First-principles data

rev-vdW-DF2 gives the band of the O-H stretch of OH bonded to Al (2 modes per cell) at the reacting site before the step Al-O-H* + Hf(NMe2)4 → Al-O-Hf(NMe2)3* + HNMe2 (earlier: AlMe3 monomer binds at O-H and loses Me as CH4, then H2O replaces the grafted group's Me with OH, releasing CH4 (twice)) on α-cristobalite SiO2(101) with 4.9 single silanols per nm² (1.6 nm² cell) an average interatomic distance in the bonds that stretch of 0.967 Å.
r²SCAN+rVV10 predicts that the etch step *InCl + HCl(g) → *InCl-Cl + H (on 1 O) (HCl splitting its H-Cl bond; once the site has reacted with 1 HCl) on In₂O₃(111) (bixbyite, Ia-3, clean surface) (1.78 nm² cell) (remark: other bonds change too; the product isn't quite the equation's) has a ΔZPE of reaction, from isolated reactants to product of 0.15 eV.